Q: What does PBEsol give for Np2Te5 in P42/nmc?
A: The calculated density is 9.564 g cm⁻³, the mean distance to the closest neighbouring atom is 2.993 Å, the a is 5.933 Å, the unit-cell edge length c is 10.97 Å and the average distance from the Te site to its first coordination shell is 3.151 Å.

Task: estimate the r2SCAN+D3(BJ) result for Bi2In2Sb2Se9 in #12.
Answer: calculated density 6.500 g cm⁻³, mean distance to the closest neighbouring atom 2.762 Å, a 21.03 Å, b 4.020 Å, unit-cell edge length c 9.920 Å and β (conventional cell) 102.6 °

Task: estimate the r2SCAN+rVV10 result for CaPbTl2Se2I2 in #160.
Answer: calculated density 6.462 g cm⁻³, mean distance to the closest neighbouring atom 3.089 Å, a 4.380 Å, unit-cell edge length c 49.54 Å and ⟨d_NN⟩ (I site, 3-fold coordination) 3.281 Å

Task: estimate the rVV10 result for NiNb2Se6 in #12.
Answer: calculated density 5.896 g cm⁻³, mean distance to the closest neighbouring atom 2.491 Å, a 12.68 Å, b 3.433 Å, unit-cell edge length c 10.57 Å and β (conventional cell) 118.4 °